DFT results

1. Al2OSc6 in Fm-3m, (111) slab, 5.1 Å thin film: HSE06 hybrid DFT computed VBM–CBM gap 0.00 eV